{"formula": "Na4Pd7Ga6(211) slab", "sg": "Im-3m", "case": "another cut", "xc": "r2SCAN meta-GGA", "specific surface energy [J/m2]": 0.87}
{"formula": "As2Te2Se(0001) slab", "sg": "R-3m", "xc": "r2SCAN+rVV10", "specific surface energy [J/m2]": 0.18}
{"formula": "Nb6I13F(010) slab", "sg": "Aea2", "xc": "r2SCAN meta-GGA", "specific surface energy [J/m2]": 0.03}
{"formula": "La2Ni2S", "sg": "R-3m", "case": "(0001) surface", "xc": "r2SCAN meta-GGA", "specific surface energy [J/m2]": 1.08}
{"formula": "La2AcNi6B6C3", "sg": "I4/mmm", "case": "(114) surface, no spin", "xc": "r2SCAN meta-GGA", "specific surface energy [J/m2]": 1.31}
{"formula": "RbCu2PaS4", "sg": "C2/m", "case": "(001) surface", "xc": "r2SCAN meta-GGA", "specific surface energy [J/m2]": 0.18}
{"formula": "La3Mg3Ni2Zn(10-10) slab", "sg": "P-62m", "case": "no spin", "xc": "r2SCAN meta-GGA", "specific surface energy [J/m2]": 0.91}
{"formula": "ordered Mg1.5Cd0.5RhCuSb2(201) slab", "sg": "P-4m2", "xc": "r2SCAN+rVV10", "specific surface energy [J/m2]": 1.15}
{"formula": "MnPdAu(1-20) slab", "sg": "P1", "xc": "r2SCAN meta-GGA", "specific surface energy [J/m2]": 1.29}
{"formula": "Cs12Ag5BiCuV5Te20Se4(031) slab", "sg": "F222", "xc": "r2SCAN+rVV10", "specific surface energy [J/m2]": 0.21}
{"formula": "Mn2AlO6(130) slab", "sg": "Pbcn", "xc": "r2SCAN meta-GGA", "specific surface energy [J/m2]": 1.16}
{"formula": "CaCu4O5", "sg": "Pmmn", "case": "(001) surface", "xc": "r2SCAN+U+rVV10", "specific surface energy [J/m2]": 1.12}
{"formula": "Ti3O(10-13) slab", "sg": "P6222", "xc": "r2SCAN meta-GGA", "specific surface energy [J/m2]": 2.17}
{"formula": "Ti5Ga2(100) slab", "sg": "P21/m", "xc": "GGA-PBEsol", "specific surface energy [J/m2]": 2.17}
{"formula": "Cs8PdI6(100) slab", "sg": "P4/mmm", "xc": "r2SCAN+rVV10", "specific surface energy [J/m2]": 0.19}
{"formula": "Cs3BiO(001) slab", "sg": "Cm", "xc": "r2SCAN+rVV10", "remark": "perhaps lowered by a distortion", "specific surface energy [J/m2]": 0.25}